First-principles data

crystal	symmetry	case	theory	largest atomic shift in the host crystal [Å]
IrO2	P42/mnm	neutral N interstitial, 24-atom cell	PBEsol	1.260
rhombohedral MnS (manganese monosulfide)	No. 166	neutral Hᵢ, 28-atom cell	r2SCAN	0.206
HfZrSi2O8	Pm	neutral O interstitial, 24-atom cell	PBE	1.266
monoclinic SiO₂ (silicon dioxide)	No. 5	neutral Cuᵢ, 36-atom cell	PBEsol	0.078